Calculated properties

| Formula | Symmetry | Method | net magnetisation with non-collinear spins allowed [μB per formula unit] |
|---|---|---|---|
| Ni2W2O9 | #36 | r2SCAN+U, by a search for non-collinear orders | 0.00 |